* amorphous InGaZnO4 with a low mass density of 4.75 g cm⁻³, O atom (bonded to 1 In and 2 Ga; 3.45 Å from the defect) at interstitial H (charge -1; as a hydroxyl; nearest metals In at 2.5 Å, Zn at 2.5 Å, In at 2.8 Å, Ga at 2.9 Å and In at 3.0 Å): r2SCAN (remark: not checked against measurements; a learned potential made the glass; metals trap two of the electrons, and in HSE06 such forms are almost never as stable as charge +1; without the cell's charged background, about 0.2 eV higher per unit of positive charge; with the core hole its sign may differ) initial-state chemical shift of the O 1s binding energy from its mean in the defect-free film -0.08 eV, O 1s binding energy shift in the initial-state approximation, relative to the same atom without the defect -0.03 eV